First-principles data

compound & symmetry & system & method & remark & result \\
\hline
ordered Cd$_{0.25}$Zn$_{0.75}$S & P-43m & S$_{Cd}$ & r2SCAN with HSE06 band edges & - & (+/2+) defect level above the top of the valence band 0.26 eV; (+/2+) defect level below the bottom of the conduction band 2.67 eV; (0/+) defect level above the top of the valence band 0.87 eV; (0/+) defect level below the bottom of the conduction band 2.07 eV; (-/0) defect level above the top of the valence band 1.93 eV; (-/0) defect level below the bottom of the conduction band 1.01 eV \\
Sr5SeS4 & C2/m & Cr on Sr's site, site 4i at 0.2 0 0.8 & r2SCAN+rVV10 with HSE06 band edges & - & (0/+) defect level above the top of the valence band 1.57 eV; (0/+) defect level below the bottom of the conduction band 1.72 eV; (-/0) defect level above the top of the valence band 2.59 eV; (-/0) defect level below the bottom of the conduction band 0.70 eV \\
β-V2O5 & P21/m & Fe on V's site, site 2e at 0.2 0.25 0.4 & r2SCAN+rVV10 with HSE06 band edges & further charges may be stable & (0/+) defect level above the top of the valence band 0.76 eV; (0/+) defect level below the bottom of the conduction band 2.14 eV; (-/0) defect level above the top of the valence band 1.80 eV; (-/0) defect level below the bottom of the conduction band 1.09 eV; (2-/-) defect level above the top of the valence band 2.69 eV; (2-/-) defect level below the bottom of the conduction band 0.21 eV \\
CuNiSbS$_{3}$ & P2$_{1}$2$_{1}$2$_{1}$ & V$_{Cu}$ & r2SCAN with HSE06 band edges & - & (-/0) defect level above the top of the valence band 0.02 eV; (-/0) defect level below the bottom of the conduction band 1.40 eV \\
Cu$_{2}$CdSiS$_{4}$ & Pmn2$_{1}$ & Cu$_{Si}$ & HSE & further charges may be stable & (-/0) defect level above the top of the valence band 0.43 eV; (-/0) defect level below the bottom of the conduction band 1.90 eV; (2-/-) defect level above the top of the valence band 1.17 eV; (2-/-) defect level below the bottom of the conduction band 1.17 eV; (3-/2-) defect level above the top of the valence band 2.16 eV; (3-/2-) defect level below the bottom of the conduction band 0.17 eV \\
Ag$_{4}$CdSi$_{2}$S$_{7}$ & Cc & V$_{Si}$, site 4a at 0.14 0.19 0.72 & r2SCAN with HSE06 band edges & - & (4-/2-) defect level above the top of the valence band 2.29 eV; (4-/2-) defect level below the bottom of the conduction band 0.09 eV \\
Cu2MgSnTe4 & I-4 & Li on Mg's site & HSE & - & (-/0) defect level above the top of the valence band 0.05 eV; (-/0) defect level below the bottom of the conduction band 0.66 eV \\
Zn$_{3}$BeS$_{4}$ & I-42m & Zn$_{S}$ & r2SCAN with HSE06 band edges & - & (+/2+) defect level above the top of the valence band 1.85 eV; (+/2+) defect level below the bottom of the conduction band 2.15 eV; (0/+) defect level above the top of the valence band 2.15 eV; (0/+) defect level below the bottom of the conduction band 1.85 eV; (-/0) defect level above the top of the valence band 2.88 eV; (-/0) defect level below the bottom of the conduction band 1.12 eV \\
Zn$_{3}$SeS$_{2}$ & Cc & H$_{i}$ & r2SCAN with HSE06 band edges & - & (-/+) defect level above the top of the valence band 1.87 eV; (-/+) defect level below the bottom of the conduction band 1.11 eV \\
wurtzite beryllia & - & O$_{i}$ & HSE & - & (0/+) defect level above the top of the valence band 1.09 eV; (0/+) defect level below the bottom of the conduction band 8.49 eV; (2-/0) defect level above the top of the valence band 5.69 eV; (2-/0) defect level below the bottom of the conduction band 3.88 eV \\
Cd2TeSe & P-4m2 & interstitial Te & r2SCAN+rVV10 with HSE06 band edges & - & (+/2+) defect level above the top of the valence band 0.04 eV; (+/2+) defect level below the bottom of the conduction band 1.32 eV; (0/+) defect level above the top of the valence band 0.31 eV; (0/+) defect level below the bottom of the conduction band 1.04 eV \\
Bi$_{2}$Te$_{2}$O$_{5}$(TeO$_{3}$)$_{2}$ & P2$_{1}$/c & Bi$_{i}$ & r2SCAN with HSE06 band edges & further charges may be stable & (4+/5+) defect level above the top of the valence band 0.85 eV; (4+/5+) defect level below the bottom of the conduction band 3.22 eV; (3+/4+) defect level above the top of the valence band 0.95 eV; (3+/4+) defect level below the bottom of the conduction band 3.11 eV; (+/3+) defect level above the top of the valence band 2.22 eV; (+/3+) defect level below the bottom of the conduction band 1.85 eV \\
BaGaF$_{5}$ & P2$_{1}$2$_{1}$2$_{1}$ & H$_{i}$ & DD-RSH-CAM & - & (-/+) defect level above the top of the valence band 9.02 eV; (-/+) defect level below the bottom of the conduction band 3.43 eV \\
C6H5Cu2N5 & P21/c & O on N's site, site 4e at 0.29 0.06 0.78 & HSE & further charges may be stable & (0/+) defect level above the top of the valence band 2.11 eV; (0/+) defect level below the bottom of the conduction band 0.90 eV \\
dimagnesium silicate & Cmc2$_{1}$ & N$_{O}$, site 4a at 0 0.01 0.25 & HSE & - & (-/0) defect level above the top of the valence band 2.35 eV; (-/0) defect level below the bottom of the conduction band 4.39 eV \\
sapphire (aluminium oxide) & - & nearest-neighbor N$_{O}$–V$_{Al}$ pair & HSE & N_O–v_Al(+2) can rearrange into a lower defect; N_O–v_Al(+1) can rearrange into a lower defect; N_O–v_Al can rearrange into a lower defect & (+/2+) defect level above the top of the valence band 2.00 eV; (+/2+) defect level below the bottom of the conduction band 6.10 eV \\
CuIn$_{2}$PS$_{2}$ & I-4m2 & Mg$_{Cu}$ & r2SCAN with HSE06 band edges & - & (0/+) defect level above the top of the valence band 0.97 eV; (0/+) defect level below the bottom of the conduction band 0.01 eV \\
BaCaMgSbP & Cmc21 & O on Sb's site & HSE & - & (0/+) defect level above the top of the valence band 1.27 eV; (0/+) defect level below the bottom of the conduction band 0.03 eV \\
2H-aluminium nitride & - & nearest-neighbor Ge$_{Al}$–V$_{Al}$ pair & HSE & - & (+/2+) defect level above the top of the valence band 0.25 eV; (+/2+) defect level below the bottom of the conduction band 5.35 eV; (0/+) defect level above the top of the valence band 1.39 eV; (0/+) defect level below the bottom of the conduction band 4.20 eV; (-/0) defect level above the top of the valence band 2.00 eV; (-/0) defect level below the bottom of the conduction band 3.59 eV \\
gallium(III) antimonide-I & - & H$_{i}$ & HSE & the host may rearrange around H_i(-1) & (-/+) defect level above the top of the valence band 0.49 eV; (-/+) defect level below the bottom of the conduction band 0.27 eV \\
Bi$_{4}$In$_{2}$S$_{9}$ & P-3c1 & Mg$_{In}$ & r2SCAN+rVV10 with HSE06 band edges & - & (-/0) defect level above the top of the valence band 0.01 eV; (-/0) defect level below the bottom of the conduction band 1.25 eV \\
ordered AlSb$_{0.125}$As$_{0.875}$ & F-43m & V$_{As}$, site 24g at 0.5 0.25 0.25 & r2SCAN with HSE06 band edges & - & (0/+) defect level above the top of the valence band 1.06 eV; (0/+) defect level below the bottom of the conduction band 0.60 eV; (-/0) defect level above the top of the valence band 1.06 eV; (-/0) defect level below the bottom of the conduction band 0.59 eV \\
Pb$_{3}$ZrTi$_{2}$O$_{9}$ & Pmm2 & V$_{O}$, site 1d at 0.5 0.5 0.11 & DD-RSH-CAM & further charges may be stable & (+/2+) defect level above the top of the valence band 3.08 eV; (+/2+) defect level below the bottom of the conduction band 0.87 eV \\
KAgO & I4/mmm & O vacancy & r2SCAN with HSE06 band edges & further charges may be stable & (0/+) defect level above the top of the valence band 0.71 eV; (0/+) defect level below the bottom of the conduction band 2.23 eV \\